Simulation summary

- S1 Se2 [#14], temperature: 900, bands: hse06, carriers: electrons, doping: 19: AMSET without the carriers' screening of phonons (r²SCAN's bands fitted to HSE06's, with spin-orbit coupling) electron mobility at 900 K (AMSET) 2 cm² V⁻¹ s⁻¹, electron drift mobility along the second-best axis at T = 900 K from AMSET 1 cm² V⁻¹ s⁻¹, relative contribution of polar optical phonons to electron scattering in the pure crystal at 900 K 83 %, intrinsic electron–polar-phonon scattering rate at 900 K 388.4 per ps, electron mobility at n = 10¹⁹ cm⁻³ and 900 K (AMSET) 2 cm² V⁻¹ s⁻¹, n-type electrical conductivity from AMSET at a carrier density of 10¹⁹ cm⁻³ and T = 900 K 3 S/cm
- In1 O6 Sc3 [#146], temperature: 900, bands: hse06, carriers: electrons, doping: 19: AMSET without the carriers' screening of phonons (r²SCAN's bands fitted to HSE06's, with spin-orbit coupling) electron mobility at 900 K (AMSET) 6 cm² V⁻¹ s⁻¹, electron drift mobility along the second-best axis at T = 900 K from AMSET 6 cm² V⁻¹ s⁻¹, relative contribution of polar optical phonons to electron scattering in the pure crystal at 900 K 98 %, intrinsic electron–polar-phonon scattering rate at 900 K 389.8 per ps, electron mobility at n = 10¹⁹ cm⁻³ and 900 K (AMSET) 6 cm² V⁻¹ s⁻¹, n-type electrical conductivity from AMSET at a carrier density of 10¹⁹ cm⁻³ and T = 900 K 9 S/cm
- cobalt sulfoantimonide [#61], temperature: 900, bands: hse06, carriers: electrons, doping: 19: AMSET without the carriers' screening of phonons (r²SCAN's bands fitted to HSE06's, with spin-orbit coupling) electron mobility at 900 K (AMSET) 10 cm² V⁻¹ s⁻¹, electron drift mobility along the second-best axis at T = 900 K from AMSET 8 cm² V⁻¹ s⁻¹, relative contribution of polar optical phonons to electron scattering in the pure crystal at 900 K 85 %, intrinsic electron–polar-phonon scattering rate at 900 K 81.7 per ps, electron mobility at n = 10¹⁹ cm⁻³ and 900 K (AMSET) 9 cm² V⁻¹ s⁻¹, n-type electrical conductivity from AMSET at a carrier density of 10¹⁹ cm⁻³ and T = 900 K 15 S/cm
- GePoO4 [I41/a], temperature: 900, bands: hse06, carriers: electrons, doping: 19: AMSET without the carriers' screening of phonons (r²SCAN's bands fitted to HSE06's, with spin-orbit coupling) electron mobility at 900 K (AMSET) 1 cm² V⁻¹ s⁻¹, electron drift mobility along the second-best axis at T = 900 K from AMSET 1 cm² V⁻¹ s⁻¹, relative contribution of polar optical phonons to electron scattering in the pure crystal at 900 K 89 %, intrinsic electron–polar-phonon scattering rate at 900 K 703.5 per ps, electron mobility at n = 10¹⁹ cm⁻³ and 900 K (AMSET) 1 cm² V⁻¹ s⁻¹, n-type electrical conductivity from AMSET at a carrier density of 10¹⁹ cm⁻³ and T = 900 K 2 S/cm
- silver orthomolybdate [#227], temperature: 900, bands: hse06, carriers: electrons, doping: 19: AMSET without the carriers' screening of phonons (r²SCAN's bands fitted to HSE06's, with spin-orbit coupling) electron mobility at 900 K (AMSET) 1 cm² V⁻¹ s⁻¹, electron drift mobility along the second-best axis at T = 900 K from AMSET 1 cm² V⁻¹ s⁻¹, relative contribution of polar optical phonons to electron scattering in the pure crystal at 900 K 93 %, intrinsic electron–polar-phonon scattering rate at 900 K 899.4 per ps, electron mobility at n = 10¹⁹ cm⁻³ and 900 K (AMSET) 1 cm² V⁻¹ s⁻¹, n-type electrical conductivity from AMSET at a carrier density of 10¹⁹ cm⁻³ and T = 900 K 1 S/cm
- Ag3 Ge5 P6 [#217], temperature: 900, bands: hse06, carriers: electrons, doping: 19: AMSET without the carriers' screening of phonons (r²SCAN's bands fitted to HSE06's, with spin-orbit coupling) electron mobility at 900 K (AMSET) 222 cm² V⁻¹ s⁻¹, electron drift mobility along the second-best axis at T = 900 K from AMSET 222 cm² V⁻¹ s⁻¹, relative contribution of polar optical phonons to electron scattering in the pure crystal at 900 K 95 %, intrinsic electron–polar-phonon scattering rate at 900 K 25.6 per ps, electron mobility at n = 10¹⁹ cm⁻³ and 900 K (AMSET) 166 cm² V⁻¹ s⁻¹, n-type electrical conductivity from AMSET at a carrier density of 10¹⁹ cm⁻³ and T = 900 K 267 S/cm
- wurtzite BeTe [P63mc], temperature: 900, bands: hse06, carriers: electrons, doping: 19: AMSET without the carriers' screening of phonons (r²SCAN's bands fitted to HSE06's, with spin-orbit coupling) electron mobility at 900 K (AMSET) 44 cm² V⁻¹ s⁻¹, electron drift mobility along the second-best axis at T = 900 K from AMSET 56 cm² V⁻¹ s⁻¹, relative contribution of polar optical phonons to electron scattering in the pure crystal at 900 K 63 %, intrinsic electron–polar-phonon scattering rate at 900 K 62.9 per ps, electron mobility at n = 10¹⁹ cm⁻³ and 900 K (AMSET) 31 cm² V⁻¹ s⁻¹, n-type electrical conductivity from AMSET at a carrier density of 10¹⁹ cm⁻³ and T = 900 K 50 S/cm
- Cd1 Cu2 O4 [#88], temperature: 900, bands: hse06, carriers: electrons, doping: 19: AMSET without the carriers' screening of phonons (r²SCAN's bands fitted to HSE06's, with spin-orbit coupling) electron mobility at 900 K (AMSET) 6 cm² V⁻¹ s⁻¹, electron drift mobility along the second-best axis at T = 900 K from AMSET 7 cm² V⁻¹ s⁻¹, relative contribution of polar optical phonons to electron scattering in the pure crystal at 900 K 98 %, intrinsic electron–polar-phonon scattering rate at 900 K 163.2 per ps, electron mobility at n = 10¹⁹ cm⁻³ and 900 K (AMSET) 6 cm² V⁻¹ s⁻¹, n-type electrical conductivity from AMSET at a carrier density of 10¹⁹ cm⁻³ and T = 900 K 9 S/cm
- Mo2 Na1 O4 [#2], temperature: 900, bands: hse06, carriers: electrons, doping: 19: AMSET without the carriers' screening of phonons (r²SCAN's bands fitted to HSE06's, with spin-orbit coupling) electron mobility at 900 K (AMSET) 3 cm² V⁻¹ s⁻¹, electron drift mobility along the second-best axis at T = 900 K from AMSET 0.0 cm² V⁻¹ s⁻¹, relative contribution of polar optical phonons to electron scattering in the pure crystal at 900 K 98 %, intrinsic electron–polar-phonon scattering rate at 900 K 670.7 per ps, electron mobility at n = 10¹⁹ cm⁻³ and 900 K (AMSET) 3 cm² V⁻¹ s⁻¹, n-type electrical conductivity from AMSET at a carrier density of 10¹⁹ cm⁻³ and T = 900 K 7 S/cm
- Cd1 I2 Sb2 [#166], temperature: 900, bands: hse06, carriers: electrons, doping: 19: AMSET without the carriers' screening of phonons (r²SCAN's bands fitted to HSE06's, with spin-orbit coupling) electron mobility at 900 K (AMSET) 12 cm² V⁻¹ s⁻¹, electron drift mobility along the second-best axis at T = 900 K from AMSET 13 cm² V⁻¹ s⁻¹, relative contribution of polar optical phonons to electron scattering in the pure crystal at 900 K 91 %, intrinsic electron–polar-phonon scattering rate at 900 K 226.8 per ps, electron mobility at n = 10¹⁹ cm⁻³ and 900 K (AMSET) 11 cm² V⁻¹ s⁻¹, n-type electrical conductivity from AMSET at a carrier density of 10¹⁹ cm⁻³ and T = 900 K 18 S/cm